DFT results

ordered HgSe0.2Te0.8 in I-4 by Stillinger-Weber (force field) => bulk modulus 44 GPa
Cs2PdI2Br4 in I4/mmm by HISS => calculated largest gap near EF 1.839 eV, calculated occupied-unoccupied gap 1.839 eV